r2SCAN+rVV10 predicts that WAg2Se4 (I-42m) has an electrons per atom (filled shells, Ag 4d) of 9.7, a band centre from the valence band top (filled shells, Ag 4d) of -4.18 eV, an electrons per atom (filled shells, W 5d) of 4.8, a band centre from the valence band top (filled shells, W 5d) of -3.53 eV, an electrons per atom (filled shells, Se 4p) of 4.5 and a band centre from the valence band top (filled shells, Se 4p) of -2.92 eV.
DFT-r2SCAN gives ZnCoSc2 (Cmcm) an electrons per atom (filled shells, Sc 3d) of 2.1, a band centre from the Fermi level (filled shells, Sc 3d) of -1.59 eV, an electrons per atom (filled shells, Co 3d) of 7.8, a band centre from the Fermi level (filled shells, Co 3d) of -1.95 eV, an electrons per atom (filled shells, Zn 3d) of 9.9 and a band centre from the Fermi level (filled shells, Zn 3d) of -7.23 eV.
DFT-HSE06 predicts that CuC2NH2Br (P-1) has a computed least direct gap of 2.40 eV and a computed band gap with spin-orbit coupling of 2.07 eV.
DFT-r2SCAN gives Eu2TeF2 (I4/mmm) an energy above hull of 3 meV/atom, a cohesive energy of 4.92 eV/atom, a density of 7.05 g/cm³ and a formation energy with spin-orbit coupling of -3.229 eV/atom.
DFT-r2SCAN predicts that Ta3Ru4Sn (Pmmm) has a colour CIELAB (L*) of 79, a colour CIELAB (a*) of -3, a colour CIELAB (b*) of -1 and a colour CIELAB (C*) of 3.
DFT-r2SCAN gives ordered Ba0.5Sr0.5MgGe (P4mm) (remark: metallic, and in good metals electrons carry most of the heat) a bulk over shear modulus of 1.39, a longitudinal sound speed of 4.27 km/s, a transverse sound speed of 2.59 km/s, a mean sound speed of 2.86 km/s, a Debye temperature of 282 K and a minimum lattice thermal conductivity of 0.58 W/(m K).
r2SCAN+rVV10 shifted to the HSE06 gap gives C18H12F4 (P-1) a refractive index at 589 nm (at 37° from c) of 1.55, a refractive index at 589 nm (at 36° from a) of 1.91 and a refractive index at 589 nm (at 48° from b) of 4.77.
DFT-r2SCAN gives Au3Nb13 (Pmmm) a resistivity times mean free path along worst axis of 22.1 ×10⁻¹⁶ Ω m².
DFT-r2SCAN gives Pd6VHf (P4/mmm) a states at Fermi level with spin-orbit coupling of 0.27 per eV per atom.
DFT-r2SCAN gives LaNi3Pt2 (P6/mmm) a site moments (La) of -0.06 μB, a site moments (Ni) of 0.65 μB and a site moments (Pt) of 0.14 μB.
DFT-r2SCAN gives CoMnHf2 (Fm-3m) a wavelength (dip in reflectance) of 550 nm and a reflectance (dip in reflectance) of 48 %.
DFT-HSE06 gives NiCa2IO6 (P21/c) a sizes of the largest moments within atomic spheres (Ni) of 1.63 μB.
DFT-HSE06 predicts that AlTe (P63/mmc) has a computed band gap of 1.47 eV.
DFT-r2SCAN gives Al2Ir2Sc (P4/mbm) a plasma frequency of 4.86 eV, a rms Fermi velocity of 5.71 ×10⁵ m/s, a resistivity times mean free path of 12.5 ×10⁻¹⁶ Ω m², a lowest plasma frequency of 4.71 eV, a highest plasma frequency of 5.15 eV and a resistivity times mean free path along best axis of 10.3 ×10⁻¹⁶ Ω m².
r2SCAN+SOC predicts that zinc ultraphosphate (ZnP4O11) (P21/c) has a valence spin splitting of 0.00 meV, a valence spin splitting coefficient α of 0.00 eV Å, a conduction spin splitting of 0.00 meV and a conduction spin splitting coefficient α of 0.00 eV Å.
DFT-r2SCAN gives C15 Fe2Pr (Fd-3m) a site moments without 4f moments (Pr) of -0.48 μB and a site moments without 4f moments (Fe) of 2.67 μB.